As measured, unstrained CdSiAs2 (chalcopyrite, I-42d) has a = 5.884, c = 10.882 Å (298 K) and a density of 5.12 g/cm³ (X-ray density, X-ray diffraction). chalcopyrite CdSiAs2 (space group I-42d) (-2.25% biaxial strain in the (100) plane) was studied in HSE06, where its cell length c equals 10.70 Å, its density equals 5.159 g/cm^3, its ⟨dNN⟩ equals 2.415 Å, its distance from silicon to the closest atom in its first coordination shell equals 2.339 Å, its distance from silicon to the furthest atom in its first coordination sphere equals 2.350 Å and its relative change in the (100) interplanar spacing equals 2.196 %.
Within HSE06, Ba2Pt2Pd2As3 (space group I-4m2) (in the Ba2Pt2Pd2P3 lattice) (remark: doubtful) is found to have a density of electronic states g(E) within roughly 0.2 eV on either side of the Fermi level of 0.266 states/eV per atom.
Within GGA-PBEsol, EuSrTi2O6 (space group I-42m) (under 6 GPa pressure) is found to have a density of electronic states g(E) within roughly 0.2 eV on either side of the Fermi level of 1.023 states/eV per atom, a spin polarisation near the Fermi level of 86.53 % and a largest local spin magnetic moment μ_spin of 6.422 μB.
Within r2SCAN+D3(BJ), ordered Ta0.5Nb0.5S2 (space group Pm) is found to have a density of electronic states g(E) within roughly 0.4 eV on either side of the Fermi level of 0.605 states/eV per atom.
CdCr2SnO6 (space group R3) was studied in WC, where its magnetic moment equals 0.60 Bohr magnetons per atom.
AuSe2Br6 (space group P-1) was studied in MS-B86bl (remark: doubtful: it includes the strain energy of another functional's geometry), where its formation enthalpy equals -0.04 eV atom⁻¹.
Within SevenNet-l3i5 (machine-learned potential), Mn3Co (space group P63/mmc) (under 2 GPa pressure) is found to have a polycrystalline shear modulus in the Voigt-Reuss-Hill approximation of 102.4 GPa, an aggregate Young's modulus Y (VRH) of 280.0 GPa, an elastic stiffness constant C11 of 521.0 GPa, an elastic stiffness constant C12 of 319.6 GPa, an elastic stiffness constant C13 of 244.0 GPa and an elastic stiffness constant C33 of 526.0 GPa.
Within WC, Sr2Au3AlSi4 (space group P-4m2) is found to have a density of electronic states g(E) within roughly 0.2 eV on either side of the Fermi level of 0.289 states/eV per atom.